crystal; symmetry; system; functional; remark; result
PbAl2ZrO6; No. 123; at a pressure of 16 GPa; DFT (PBE); -; calculated electronic band gap 1.8 eV
Sr2TiRuO6; P4/mbm; -1% biaxial strain in the (001) plane; SevenNet-l3i5 (machine-learned potential); -; V/N 12 Å^3/atom
Mo4SSeTe6; No. 156; -; rev-vdW-DF2; -; E_f -0.4 eV per atom
BaCaZr2O6; No. 123; -; MACE-MPA-0 (machine-learned potential); without LO-TO splitting; highest optical phonon frequency at Γ 784 cm⁻¹
Sb2Te3; Immm; -; r²SCAN+D3(BJ); -; "DOS within ~0.2 eV of EF 0.606 states/eV per atom; relative total energy (Pnma phase taken as zero) 116.6 meV/atom"
Mg3Cd2Zn3O8; P3m1; -3% uniaxial strain along [1-100]; DFT (PBE); -; "harmonic mean of the directional hole effective masses 0.726 m₀; elastic strain energy 3.810 meV/atom; axial stress under uniaxial loading (tensile positive) -2.893 GPa"
ScGaAl2N4; No. 111; -; PET-OMat-S (machine-learned potential); -; "elastic stiffness coefficient c44 103.3 GPa; Hill-averaged Poisson ratio 0.295; longitudinal wave velocity of the polycrystalline aggregate 8.313 km s⁻¹; polycrystalline transverse sound velocity 4.480 km s⁻¹; Debye temperature (elastic) 652.0 K"
Cu2HgSiTe4; No. 40; -; DFT-LDA; -; V/N 27 Å^3/atom
ordered Ga0.5Al0.5P; No. 160; at the lattice parameters of GaAlAs2; PET-OMat-S+D3(BJ) (machine-learned potential); -; B0 47 GPa
wurtzite InN; P63mc; -; DFT (PBEsol); -; minimum optical phonon frequency ω_min at the Γ point (imaginary modes negative) 83.64 cm⁻¹
Mg3SSe2; No. 119; -; DFT (PBE); -; CBM effective mass 0.22 m₀
WAsO5; No. 62; -; DFT (PBEsol); doubtful; DOS within ~0.4 eV of EF 0.313 states/eV per atom
SnPtS2Se2; No. 10; -; optB88-vdW; without LO-TO splitting; highest optical phonon frequency at Γ 291 cm⁻¹
W5Mo2N7; No. 187; +1% [0001] uniaxial strain; MS2; -; DOS within ~0.4 eV of EF 0.530 states/eV per atom
Nb4CN3; No. 156; -; DFT (PBE); -; E_f -0.6 eV per atom
Cd3Se2Te; Cmc21; +2% biaxial strain in the (010) plane; DFT (PBEsol); -; calculated minimum vertical band gap 0.225 eV
Cs2SeBr6 (cesium hexabromoselenate(IV)); No. 225; (001) biaxial strain, ε = +1%; DFT (PBE); -; V/N 36 Å^3/atom
Sn3GeO8; Pmmm; -0.5% biaxial strain in the (001) plane; PET-OMat-S (machine-learned potential); -; "elastic strain energy 0.982 meV/atom; ⟨σ∥⟩ (tension positive) -2.617 GPa"
RbV8O16; P-1; -; PBE+U; -; V/N 12 Å^3/atom
PbZnTe2; No. 187; at a pressure of 2 GPa; PBE+D3(BJ); -; (V − V0)/V0 -9.237 %
Ti3NiSi4; No. 6; -1.5% [001] uniaxial strain; DFT-LDA; -; "DOS within ~0.2 eV of EF 0.470 states/eV per atom; elastic strain energy 0.358 meV/atom; axial stress under uniaxial loading (tensile positive) -0.657 GPa"
MgCu2ZnO4; No. 6; at the lattice parameters of MgCd2ZnO4; DFT (PBEsol); -; "mean NN distance 1.949 Å; average nearest-neighbor distance at the 4-coordinate Cu site 2.122 Å"
Zr4CdAlC2; No. 187; (0001) biaxial strain, ε = +1.5%; PET-OMAD-S (machine-learned potential); -; V/N 18 Å^3/atom
TiLuO3; P3m1; at 5 GPa; DFT (PBE); -; V/N 11 Å^3/atom